{"compound": "[In(C10H13N2O8)(H2O)] in water", "system": "capped trigonal prismatic, singlet, ligand bound by 2 amine N and 4 carboxyl O, protonated at carboxyl O; ligand, in any protonation state: ethylenediaminetetraacetate", "method": "ωB97M-V/SMD//B3LYP-D4 with no outer waters", "In partial atomic charge (IAO) [e]": 1.44, "intrinsic atomic orbital charge on the ethylenediaminetetraacetate ligand [e]": -1.61, "net charge of the inner-sphere water molecule in the intrinsic atomic orbital basis [e]": 0.17, "IAO charge on the most positive H [e]": 0.444}